trigonal CdHg₂S₆Zn₃ (space group P3m1, No. 156), Cdᵢ⁰ defect, 48 atoms per supercell, pure elements as reference by TM (remark: doubtful: it includes the strain energy of another functional's geometry) => defect formation energy 0.58 eV
triclinic BBiCaS₄ (space group P-1, No. 2), V_S⁰ defect (site 1 of 3), 28 atoms per supercell, pure elements as reference by vdW-DF-cx => defect formation energy 3.22 eV
Hf12In3Ga (space group P4/mmm), neutral Hf vacancy (site 2 of 5), 32-atom cell, from the pure elements by PET-MAD-S 1.6 (machine-learned potential) => defect formation energy 1.53 eV
tetragonal CaMg₆Y (space group P4/mmm, No. 123), Y_Mg⁰ defect (site 2 of 2), 32 atoms per supercell, pure elements as reference by r2SCAN-L (remark: doubtful: it includes the strain energy of another functional's geometry) => defect formation energy 0.22 eV
tetragonal Ru₃ScTi₂ (space group P4/mmm, No. 123), V_Sc⁰ defect, 54 atoms per supercell, pure elements as reference by r2SCAN+SOC (remark: doubtful: it includes the strain energy of another functional's geometry) => defect formation energy 4.45 eV
orthorhombic N₈Ti₇Zr (space group Cmmm, No. 65), V_Ti⁰ defect (site 2 of 4), 32 atoms per supercell, pure elements as reference by AM05 (remark: doubtful: it includes the strain energy of another functional's geometry) => defect formation energy 4.49 eV
Ba2CuN2 (space group I4/mmm), neutral Cu vacancy, 25-atom cell, from the pure elements by DFT (LDA) (remark: doubtful: it includes the strain energy of another functional's geometry) => defect formation energy 2.74 eV
monoclinic AsClSe (space group C2/m, No. 12), As_Se⁰ defect, 36 atoms per supercell, pure elements as reference by r2SCAN-L (remark: doubtful: it includes the strain energy of another functional's geometry) => defect formation energy 1.04 eV